We ran band alignment (HSE06, as a correction to r2SCAN+rVV10) on the (211) KTbCl4 surface (space group P4/nbm, #125) (against: Si) (remark: about 0.4 eV more on a face of like energy; 4f levels left out) and found that its HSE06 electron injection barrier from silicon at the most stable face is 1.10 eV and its lowest barrier to carrier injection from silicon with the HSE06 hybrid functional is 1.10 eV.
When the (011) RbNaTeO3 surface (space group P21/c, #14) (against: Si) is calculated with band alignment (HSE06, as a correction to r2SCAN+rVV10), the HSE06 electron injection barrier from silicon at the most stable face is 3.70 eV, the hole barrier height from Si (HSE06, most stable facet) is 0.00 eV and the lowest barrier to carrier injection from silicon with the HSE06 hybrid functional is 0.00 eV.
When the (0001) surface of RbKBi(BO3)(CO3) (space group R-3m) (against: Si) is calculated with band alignment (HSE06, as a correction to r2SCAN+rVV10), the HSE06 electron injection barrier from silicon at the most stable face is 4.56 eV, the hole barrier height from Si (HSE06, most stable facet) is -1.02 eV and the lowest barrier to carrier injection from silicon with the HSE06 hybrid functional is -1.02 eV.
We ran band alignment (HSE06, as a correction to r2SCAN+rVV10) on the (100) surface of LiTiO(AsO4) (space group P21/c, #14) (against: Si) and found that its HSE06 electron injection barrier from silicon at the most stable face is 0.31 eV, its hole barrier height from Si (HSE06, most stable facet) is 3.37 eV and its lowest barrier to carrier injection from silicon with the HSE06 hybrid functional is 0.31 eV.